HSE06 gives the (10-10) surface of Sc3Pd2Cu (P-3m1) (8.0 Å film) a mean density of states in a window of roughly ±0.2 eV centred on E_F of 0.620 states/eV per atom.

BLYP predicts that a (111)-oriented surface of Ti2Rh6B (Fm-3m) (4.5 Å film) has a mean density of states in a window of roughly ±0.2 eV centred on E_F of 1.403 states/eV per atom.

LDA predicts that Sc4Au3Ge (R-3m) has a mean density of states in a window of roughly ±0.2 eV centred on E_F of 0.754 states/eV per atom.

LDA gives a (101)-oriented surface of Zr3NbPd2 (P4/mmm) (12.7 Å film) a mean density of states in a window of roughly ±0.2 eV centred on E_F of 1.196 states/eV per atom.

r2SCAN gives a (001)-oriented surface of Rh2MoO6 (P4_2/mnm) (9.0 Å film) a mean density of states in a window of roughly ±0.2 eV centred on E_F of 0.339 states/eV per atom.

PBEsol predicts that Rh2NiAl3 (P4/mmm) has a mean density of states in a window of roughly ±0.2 eV centred on E_F of 0.421 states/eV per atom.

HSE06 gives AgZn2Ga (R3m) a mean density of states in a window of roughly ±0.2 eV centred on E_F of 0.247 states/eV per atom and a Fermi-surface average of v_F of 10.92 10⁵ m/s.

r2SCAN predicts that a (110)-oriented surface of VPd2Zn (P4/mmm) (5.8 Å film) has a mean density of states in a window of roughly ±0.2 eV centred on E_F of 0.846 states/eV per atom.

SOGGA gives a (100)-oriented surface of PdAgF4 (C2/m) (14.3 Å film) a mean density of states in a window of roughly ±0.2 eV centred on E_F of 0.401 states/eV per atom.

HSE12s predicts that a slab model of the (001) surface of Y3Ag8 (about 11 Å thick ({210} on the underlying cubic axes), with Au for the outermost Ag) has a mean density of states in a window of roughly ±0.2 eV centred on E_F of 0.492 states/eV per atom.

PBEsol predicts that a slab model of the (001) surface of NiAu (about 14 Å thick, with Ag for the outermost Au) has a mean density of states in a window of roughly ±0.2 eV centred on E_F of 1.021 states/eV per atom, a spin polarisation near the Fermi level of -56.06 % and a max. atomic spin moment m_s of 0.474 Bohr magnetons.

EV93 predicts that Sc4SnBiN2 (P-6m2) has a mean density of states in a window of roughly ±0.2 eV centred on E_F of 0.465 states/eV per atom.

optB86b-vdW gives a (110)-oriented surface of TiIr2In (P4/mmm) (10.5 Å film) a mean density of states in a window of roughly ±0.2 eV centred on E_F of 0.592 states/eV per atom.

SG4 gives the (111) surface of Ti3Ga (Pm-3m) (13.7 Å film) a mean density of states in a window of roughly ±0.2 eV centred on E_F of 1.325 states/eV per atom.

r²SCAN+rVV10 predicts that a (001)-oriented surface of Co3PdNi (Cmcm) (8.1 Å film) has a mean density of states in a window of roughly ±0.2 eV centred on E_F of 0.840 states/eV per atom, a spin polarisation near the Fermi level of -65.97 % and a max. atomic spin moment m_s of 2.137 Bohr magnetons.

r2SCAN gives Ni3Si (trinickel silicide) (I4/mmm) a mean density of states in a window of roughly ±0.2 eV centred on E_F of 1.018 states/eV per atom.